Mn diffusion along the (10-11)[1-210] symmetric tilt grain boundary in hcp Ru | DFT-PBEsol (remark: the same calculation in r2SCAN missed its lab check) | E_m(Mn_Ru–V_Ru) along [1-210] 2.25 eV | E_m(Mn_Ru–V_Ru) along [10-1-2] 2.89 eV | E_m of the Mn interstitial/interstitialcy along [1-210] 0.93 eV | E_m of the Mn interstitial/interstitialcy along [10-1-2] 2.27 eV